DFT results

r2SCAN+rVV10 with HSE06 band edges predicts that H at an interstitial site (H_i) in tetragonal Rb2SeI2Cl4 [I4/m] (growth conditions giving the lowest defect formation energy) has a formation energy with Fermi level at valence band top (charge +1) of 0.07 eV, a formation energy with Fermi level at valence band top (charge 0) of 1.01 eV and a formation energy with Fermi level at valence band top (charge -1) of 2.62 eV. HSE gives Cl vacancy in antifluorite K2PtCl6 [Fm-3m] a transition level above valence band (+1/0) of 1.09 eV, a transition level below conduction band (+1/0) of 1.98 eV, a transition level above valence band (0/-1) of 2.88 eV and a transition level below conduction band (0/-1) of 0.19 eV. r2SCAN+rVV10 gives the bismuth–strontium anti-site defect pair in tetragonal Bi2Sr4O [I4mm] (charge: 0) an energy to exchange two nearby atoms of 7.22 eV. r2SCAN+rVV10 with HSE06 band edges gives Zr-site Sc (Sc_Zr) in hexagonal ZrS2 [P6_3mc] (remark: further charges may be stable) a unpaired electrons (charge 0) of 1 and a unpaired electrons (charge -1) of 0.00.